Computed values

Task: estimate the rev-vdW-DF2 result for MgZn3S2Te2 (R3m).
Answer: mean atomic volume 25.2 Å^3/atom

Task: estimate the DFT (PBEsol) result for NbRuCo2 (P4/mmm) ([001]–[110] shear strain: +4.5%).
Answer: density of states within about 0.2 eV of the Fermi energy 1.036 states/eV per atom, avg. Fermi velocity vF 3.305 10⁵ m/s, elastic strain energy 14.39 meV per atom and shear stress component 8.265 GPa

Q: What does TPSS give for SrMgGa2 (Fm-3m)?
A: The mean atomic volume is 23.5 Å^3/atom.

Task: estimate the DFT (PBEsol) result for Ir5In (P-62m).
Answer: bulk modulus 265 GPa